Simulation summary

reconstructed bare monoclinic HfO2(001) with O then replaced by 2 F at 2.8 per nm², recoil ejection of HfF3 from the surface, kick along the outward normal to the group HfF3 as a whole with ligands that it shared with its neighbours, which has 4 Hf-O and 3 F-Hf bonds to the surface and whose Hf lies 1.60 Å below the highest atom, 1.06 nm² cell at 0 K
functional: r2SCAN
mean Bader charge on the bonded O neighbors before the kick: -1.31 e